Simulation summary

DFT-PBEsol predicts that Ga2InB2P5 in Cm (remark: doubtful: the gap is so narrow that the bands may be crossed or inverted) has a calculated band-gap energy of 0.05 eV. DFT-PBEsol gives PdAuAgCu in P4mm, tetragonal a lowest q = 0 optical phonon frequency ν_opt (minus sign if imaginary) of 84.57 cm⁻¹, a basal-plane ρ_e-ph at room temperature of 2.516 μΩ·cm, a ρ_c (phonon-limited, 300 K) of 2.454 μΩ·cm, a total EPC strength λ of 0.119 and an electron mean free path at room temperature of 44.90 nm. DFT-PBEsol gives MnAlF5 in Immm (+2.4% biaxial strain in the (100) plane, other dimensions held) a calculated band-gap energy of 2.61 eV. DFT-PBEsol gives Sc₂AlN₃ in Pmmm, orthorhombic a bulk modulus K of 222 GPa. DFT-HSE06 gives Ga₅P₂AsBi₂ in C2, monoclinic a CBM effective mass of 0.03 mₑ. DFT (LDA) predicts that Ti₂AgZnGa₂ in P6̄m2, hexagonal (at 12 GPa) has a calculated band-gap energy of 0.00 eV. HISS+SOC predicts that Li₂GeSe₂Te in Imm2, orthorhombic has a calculated min. direct gap of 2.233 eV. DFT (LDA) predicts that MnGa in Cmcm has a net magnetization of 1.26 μB per atom.